With HSE06 hybrid DFT, we obtain for Zn3(AsO4)2 (P21/c) a computed band gap E_g of 4.16 eV.
With r2SCAN+rVV10, we obtain for C2H3N5O2 (P21/c, #14) a closest C–H contact distance of 1.08 Å, a closest O–N contact distance of 1.22 Å, a shortest N–N distance of 1.31 Å and a closest C–N contact distance of 1.32 Å.
With r2SCAN+rVV10, we obtain for Cu2InGeTe4 (I-42m, #121) a zz component of the Te electric-field-gradient tensor in its principal axis system of -26.5 ×10²¹ V/m² and a η of the EFG at Te of 0.72.
Calculations on Cs2MnTaS4 (Fddd, #70) with r2SCAN+rVV10 yield a closest Ta–S contact distance of 2.32 Å, a closest Mn–S contact distance of 2.38 Å and a closest Cs–S contact distance of 3.56 Å.
Calculations on BaSr3Ga2 (Pmc21) with r2SCAN meta-GGA yield a formation energy of -0.29 eV atom⁻¹.
With r2SCAN meta-GGA, we obtain for BaSrTaN3 (C2/c, #15) (remark: elastically unstable) a ρ of 7.07 g/cm3.
With r2SCAN meta-GGA, we obtain for Hf2Pd2Ag2InAl (P-4m2, #115) a mean atoms-in-molecules (AIM) basin volume for Hf of 14.0 Å^3, a mean atoms-in-molecules (AIM) basin volume for Pd of 21.7 Å^3, a mean atoms-in-molecules (AIM) basin volume for Ag of 19.7 Å^3, a mean atoms-in-molecules (AIM) basin volume for In of 18.6 Å^3 and a mean atoms-in-molecules (AIM) basin volume for Al of 10.8 Å^3.
Calculations on Sr2EuV2O8 (R-3m, #166) with r2SCAN meta-GGA yield an energy above hull (E_hull) of 16 meV per atom, a crystal binding energy relative to isolated atoms of 6.02 eV atom⁻¹ and a ρ of 5.10 g/cm3.